At the PET-MAD-S 1.6+D3(BJ) (machine-learned potential) level, ordered Cd0.6Hg0.4S0.4Te0.6 [Imm2] (remark: without LO-TO splitting) shows a highest zone-center phonon frequency of 257 cm⁻¹.

At the MACE-MPA-0 (machine-learned potential) level, Rb2Li2SiO4 [C2/m] (remark: without LO-TO splitting) shows a highest zone-center phonon frequency of 749 cm⁻¹.

According to PET-OMat-S (machine-learned potential), ordered Ga0.25Al0.75P0.75Sb0.25 [Cm] (under an applied pressure of 1 GPa) (remark: without LO-TO splitting) has a highest zone-center phonon frequency of 417 cm⁻¹.

According to MACE-MPA-0 (machine-learned potential), TiIr [Cmmm] (under biaxial strain of +1.5% in the (001) plane) (remark: without LO-TO splitting) has a highest zone-center phonon frequency of 263 cm⁻¹.